compound & space group & case & theory & remark & result \\
\hline
InN (space group P63mc) doped with 2.0×10²¹ cm⁻³ O (6.25% of the N sublattice) & - & neutral dopants in a periodic supercell, undoped r2SCAN lattice parameters, without SOC & r2SCAN & not checked against measurements & doping-induced valence band edge shift (aligned at the host cores) -0.074 eV; VBM spectral weight 89 %; O contribution to the valence band maximum 0.5 % \\
wurtzite ZnO with Na on 25% of the cation sites and B on 25% of the cation sites & - & stress-free, one quasi-random Zn24Na12B12O48 cell & HSE06 on r2SCAN+rVV10 geometries & this method missed its lab check & theoretical bandgap energy (counting any defect levels) 3.21 eV \\
ferroelectric orthorhombic hafnium(IV) oxide & - & zirconium atom occupying a hafnium lattice site next to a silicon atom occupying a hafnium lattice site, charge +1, spin 1/2, about C1 symmetry, nucleus: Si with 6 O at 1.78 to 1.87 Å, part of the defect, 1.78 Å from the atom with the most spin & DD-PBE0 on HSE06 geometries & the electron may be partly the host's own; the isotropic part lacks core polarization & isotropic ²⁹Si hyperfine parameter A$_{iso}$ 31.2 MHz; silicon-29 dipolar hyperfine coupling constant (A∥ − A$_{iso}$)/2 -0.56 MHz \\
α-quartz silicon(IV) oxide & P3$_{2}$21 & phosphorus atom occupying a silicon lattice site next to a gallium atom occupying a silicon lattice site, charge +1, spin 1/2, about C1 symmetry, nucleus: Si with 4 O at 1.60 to 1.64 Å, 3.87 Å from the atom with the most spin & PBEsol on HSE06 geometries & HSE06, which gave the structure, may spread the hole too far; the isotropic part lacks core polarization & isotropic ²⁹Si hyperfine parameter A$_{iso}$ 5.40 MHz; silicon-29 dipolar hyperfine coupling constant (A∥ − A$_{iso}$)/2 -0.42 MHz \\
HCOOH(ads) → CHOH(ads) + O(ads) on acetylacetonate-covered Rh(111) (1.3 ligands/nm²) & - & 1.57 nm² cell, acac: acetylacetonate & harmonic transition-state theory on RPBE//rev-vdW-DF2 & the barrier may be too high, as the path starts above the reactants' lowest state; any barrier to entering the layer is left out & log10 of the reactive sticking coefficient at 300 °C, neglecting site blocking by the layer -15.4 \\
amorphous InGaZnO_x (In/Ga/Zn molar ratio 3/1/1) & - & Ga atom (bonded to 4 O at 1.81 to 1.88 Å), melt-quench model no. 8, without defects & r2SCAN with semicore states & such values missed their lab check; a learned potential made the glass & nuclear quadrupole coupling constant C_Q of ⁷¹Ga -15.7 MHz \\
the reaction CH3CH2OH* → CH3CHOH* + H* on Pt(111) & - & - & rev-vdW-DF2 & - & carbon-hydrogen distance in the activated complex (bond being broken) 1.59 Å; magnitude of the imaginary vibrational wavenumber at the saddle point, slab kept rigid 780 cm^-1; net charge on the adsorbate at the saddle point (Bader partitioning) 0.33 e; ZPE correction to E$_{a}$,fwd -0.15 eV \\
amorphous InGaZnO_x (In/Ga/Zn molar ratio 2/3/1) & - & O atom (bonded to 3 Ga at 1.87 to 1.95 Å), melt-quench model no. 4, without defects & r2SCAN with semicore states & such values missed their lab check; a learned potential made the glass & oxygen-17 quadrupolar coupling C_Q 5.67 MHz \\
cubic cobalt metal & Fm-3m & interstitial sulfur (S$_{i}$) diffusion, ferromagnetic host exposed to S$_{2}$ at 1 bar, treated as a dilute solid solution with no compound phases & r2SCAN + harmonic transition-state theory on rescaled RPBE geometries and vibrations & not checked against measurements; this functional tends to overestimate metals' moments & log10 permeability in atoms/(m·s) at 100 °C -28.8; log10 permeability in atoms/(m·s) at 400 °C -7.9; log10 permeability in atoms/(m·s) at 800 °C 1.9 \\
the reaction Ru(C2H5)Cp(CO)2* → Ru(C2H5)Cp(CO)* + CO* on Ru(10-15) & - & - & harmonic transition-state theory on rev-vdW-DF2 & this method missed its lab check on barriers; an adsorbate's ring lies on the surface, and has nearly left its metal & log10 k$_{b}$ (s⁻¹ per site, unit coverages) at 300 °C -6.8 \\
bare (110)-oriented tungsten surface & - & Al atom (bonded to 4 W of the surface) of the adsorbed product of the step AlMe* → Al* + Me* (earlier: AlMe3 monomer dissociates at its bond to Me, then the fragment gives Me to the face), coverage 0.88 × 10¹⁴ cm⁻² & RPBE ΔSCF on r2SCAN+rVV10 geometries & not checked against measurements; the product may have lower forms & core-level Al 2p3/2 binding-energy shift (relative to Al bonded to 3 C in gaseous AlMe3, after adding the adsorbate-free surface's work function) -2.90 eV \\
vapor-phase protolysis WO$_{2}$Cl$_{2}$ + HN(CH$_{3}$)$_{2}$ -> WO$_{2}$(N(CH$_{3}$)$_{2}$)Cl + HCl & - & - & CCSD(T)//ωB97X-D3(BJ) & the same calculation in ωB97M-V missed its lab check on transition metals' reaction enthalpies & enthalpy change of the reaction at 298 K 1.0 kJ mol⁻¹ \\
wurtzite AlN & P63mc & Si on Al's site next to a vacancy of N, net spin 1 μB at charge +3 and 0 μB at charge +2, in a metastable form at charge +3 & HISS & one charge is never the lowest (negative U); the pair isn't bound at some charges; such values missed their lab check & vertical photoluminescence energy for electron capture at charge +3 4.38 eV; Franck-Condon photoionization energy for hole release from charge +3 2.24 eV \\
amorphous In-Ga-O with In:Ga = 1:5 & - & O atom (neighbours Ga at 1.84 Å (which has 4 O), Ga at 1.88 Å (5 O), In at 2.09 Å (4 O); 2.92 Å from the defect) at an O vacancy with one H 3.9 Å away (charge 0; as H on metal; the missing O was bonded to 1 In and 2 Ga; the metals nearest to the vacant site are Ga at 1.8 Å, In at 1.8 Å, Ga at 2.3 Å, In at 3.3 Å and Ga at 3.5 Å) & r2SCAN & a learned potential made the glass; this form is never the stable one in HSE06 & s-channel spin population in the atom's projector augmented-wave sphere 0.006 electrons; l = 1 projected spin population in the atom's PAW augmentation sphere 0.059 electrons \\
hydroxylated bixbyite In2O3(111), with 3.4 bridging OH per nm² & - & band of the skeletal bend at Mo bonded to Cl and three O (mixed with the skeletal bend at In bonded to six O; In-O stretch of O bonded to In and Mo; 2 modes per cell) at the reacting site after the step O-H* + MoO2Cl2 → O-MoO2Cl* + HCl, 1.8 nm² cell & r2SCAN+rVV10 & such values missed their lab check in r2SCAN+rVV10; the product may have lower forms & intensity-weighted average harmonic wavenumber 336 cm^-1; harmonic vibrational frequency upon H-to-D isotopic substitution 336 cm^-1 \\
one adsorbed Bi atom on the bare (110) surface of NiAl & - & - & r2SCAN+rVV10 & this method missed its lab check on metal adatoms & adatom adsorption energy E$_{ads}$ (gas-phase atom as zero, negative if bound) -3.358 eV \\
gaseous V(O)Me2 & - & name: dimethyloxovanadium & binary-encounter-Bethe (BEB) theory on Hartree-Fock orbitals with an ωB97M-V threshold & not checked against measurements & electron-impact ionisation rate coefficient for Maxwellian electrons at kT = 2 eV 2.2e-16 m³/s \\
reaction Ru(acac)2(CO)2* → Ru(acac)2(CO)* + CO* on Al-terminated RuAl(100) precovered with 22.3 Ru per nm² & - & 1.61 nm² cell, acac: acetylacetonate & rev-vdW-DF2 & this method missed its lab check on clean surfaces' barriers; the program warned about an electronic state; the search may have missed a lower arrangement of the layer & reaction barrier measured from the adsorbed reactant 1.23 eV; transition-state energy relative to the gas-phase reactant -3.95 eV \\
cubic yttrium sesquioxide & - & hafnium atom occupying an yttrium lattice site next to a fluorine atom occupying an oxygen lattice site, Y site (6 × O, 2.25–2.33 Å), q = 0 & r2SCAN & - & q$_{Bader}$(O) for one atom 3.6 Å from the defect center -1.45 e; q$_{Bader}$(Y) for one atom 3.7 Å from the defect center 2.23 e; q$_{Bader}$(O) for one atom 3.7 Å from the defect center -1.45 e; q$_{Bader}$(O) for one atom 3.8 Å from the defect center -1.45 e; q$_{Bader}$(O) for one atom 4.1 Å from the defect center -1.44 e; q$_{Bader}$(Y) for one atom 4.5 Å from the defect center 2.23 e \\
the aqueous cleavage of the Si-O bond of Si(OSiH3)F2-OSiH3 (a cluster model of SiO2) by H3PO4 with H3O⁺ & - & 3 further explicit waters, etchant at 1 mol/L, its parts already together, associative path & LC-ωPBE-D3(BJ)/SMD//B3LYP-D4 & this method missed its lab check & ΔG of the product complex vs. separated reactants (25 °C) 44.2 kJ mol⁻¹ \\
oxygen loss from adsorbed N$_{2}$O (N$_{2}$O* → N$_{2}$* + O*) on the Ir(111) slab carrying 1.9 preadsorbed C5H4Me groups per nm² & - & supercell area of 1.61 nm² & RPBE//rev-vdW-DF2 & not checked against measurements & reaction energy with each species adsorbed separately -1.97 eV \\
amorphous InGaZnO_x (In/Ga/Zn molar ratio 1/1/2) & - & O atom (of those within 4 Å) whose 1s level changes most at an O vacancy (charge +2) & LAK with a full core hole on r2SCAN geometries & such values missed their lab check; a learned potential made the glass; some sites aren't minima in HSE06; most sites include a lasting rearrangement of the glass & mean O K-edge absorption onset over 35 sites (cross-section threshold 0.25 Mb, 1 eV broadening, calibrated to the measured ZnO peak) 531.69 eV; 35-site minimum of the O K-shell photoabsorption threshold E$_{th}$ (0.25 Mb crossing, 1 eV smearing, calibrated to the experimental ZnO peak position) 530.37 eV; onset energy E$_{onset}$ of the O K absorption edge at 0.25 Mb (largest of 35 site values, 1 eV broadening, calibrated against the measured ZnO peak) 532.70 eV; 1σ scatter of the O K-edge XAS onset over 35 sites 0.54 eV; mean O K-edge leading-edge position at 0.25 Mb for the 3 sites with 1 Ga and 2 Zn in the first coordination shell (1 eV broadening, calibrated to the experimental ZnO peak position) 531.61 eV; mean O K-edge leading-edge position at 0.25 Mb for the 5 sites with 1 Ga and 3 Zn in the first coordination shell (1 eV broadening, calibrated to the experimental ZnO peak position) 532.28 eV \\
initially bare monoclinic WO3(001), after adsorbing 1.8 HF per nm² & - & 1.08 nm² cell & r2SCAN+rVV10 & from a provisional projection & mean ICOHP of the intact W–O back bonds before modification, for surface W bonded to 1 F of the added atoms -6.62 eV; mean ICOHP per intact W–O back bond in the modified surface, surface W carrying 1 added F -6.89 eV \\
free-standing monolayer 2H-MoTe$_{2}$ with C replacing Te next to a vacancy of Te in the opposite Te plane & - & - & r2SCAN+rVV10 & such values missed their lab check & transition level ε(+1/0) measured from the VBM -0.15 eV; transition level ε(+1/0) measured down from the CBM 1.32 eV; (+1/0) transition level referenced to vacuum -5.23 eV; transition level ε(0/−1) measured from the VBM 1.02 eV; transition level ε(0/−1) measured down from the CBM 0.15 eV; (0/-1) transition level referenced to vacuum -4.05 eV \\
GaN(10-10), with one NH2 on each top Ga and one H on each top N, after replacing 1.0 NH2 per nm² by Br & - & reaction NH2(surface) + HBr(g) → Br(surface) + NH3(g), 0.99 nm² cell & RPBE//r2SCAN+rVV10 & not checked against measurements & integral reaction energy at this coverage, averaged from zero coverage -1.08 eV \\
Si$_{0.5}$Ge$_{0.5}$(100), with OH on each dimer's Si and H on its Ge, on alternate sides of the row & - & reaction O-H* + WF6 → O-WF5* + HF (first ligand exchange), 1.22 nm² supercell & r2SCAN+rVV10 & one random arrangement of the alloy & d(H–F) at the TS (bond formed) 1.08 Å; d(W–O) at the TS (bond formed) 2.00 Å; TS bond length of the O–H bond that is cleaved 1.28 Å; TS bond length of the W–F bond that is cleaved 2.18 Å; lower bound on the magnitude of the imaginary frequency at the transition state 397 cm^-1 \\
cubic ordered ZnSe$_{0.25}$S$_{0.75}$ & P-43m & boron interstitial, atomically ordered alloy & r2SCAN & - & Bader charge of the B atom in charge state +3 1.73 e; Bader charge of the B atom in charge state +1 0.81 e; Bader charge of the B atom in charge state 0 0.43 e; Bader charge of the B atom in charge state -1 0.25 e \\
one B atom adsorbed on bare β-Mo$_{2}$N-type tetragonal W$_{2}$N(001) & - & - & r2SCAN+rVV10 & not checked against measurements; the adatom is metastable, as it's lower once it enters or rearranges the surface; the slab's magnetism may be an artefact; the surface is metastable, as it has a lower form & adatom adsorption energy E$_{ads}$ (gas-phase atom as zero, negative if bound) -7.270 eV \\
LaF$_{3}$(0001) surface & - & ligand transfer F* + B(OCH3)3 → OCH3* + BF(OCH3)2, which hands OCH3 to a top La atom (originally bonded to 9 F), 1.33 nm² supercell & rev-vdW-DF2//r2SCAN+rVV10 & r2SCAN+rVV10 missed its lab check on barriers; a higher saddle may lie on the way; a lower path may exist; other bonds change too; the saddle covers only a later part of the step & E$_{a}$,overall (largest rise from any state to a later one, incl. desorption) 1.35 eV \\
SiH$_{3}$ on the Co/Si-terminated CoSi(100) surface at an initial Si adatom coverage of 13.7 nm⁻² & - & supercell area of 1.17 nm² & rev-vdW-DF2 & - & net QTAIM charge on the adsorbate 0.07 e; work function change upon adsorption, ΔΦ 0.01 eV; harmonic ν$_{max}$ of the adsorbate 2155 cm^-1 \\
a free-standing (001) film of 6 cation layers cut from antipolar orthorhombic (Pbca) Hf0.5Zr0.5O2 & - & indexed on a 10.0 × 5.2 × 5.1 Å cell, Hf and Zr in alternate planes, bare, doped with 2 N for O and 1 O vacancy per 53 Å² cell, dopants in the outermost cation layer & one-shot HSE06 on r2SCAN+rVV10 orbitals and geometries & the same calculation in r2SCAN+rVV10 missed its lab check; includes a lasting rearrangement of the host; the doped film is only metastable with the dopants in the middle; includes a lasting rearrangement of the host with the dopants in the middle; includes a rearrangement of a face with the dopants in the middle & segregation energy (mid-slab reference, negative values favourable) -0.391 eV per N \\
a regular Ga-O bond near the interface of Al2SiO5 on GaN(0001) & - & 0.1 Å into the amorphous Al2SiO5 from interface 1, the Ga face, (0001), of GaN against Al2SiO5, total charge 0, reaction: Ga-O + H2 → Ga-H + H-O & HISS & one path at one site in one model; the products have a lower arrangement; not checked against measurements & relative energy of the final state (zero: separated neutral site and H$_{2}$ gas molecule) 1.69 eV \\